Task: estimate the LDA result for the (001) surface plane of Hf2Zn3 [Cmcm] (4.2 Å thick).
Answer: density of states within about 0.2 eV of the Fermi level 1.218 states/eV per atom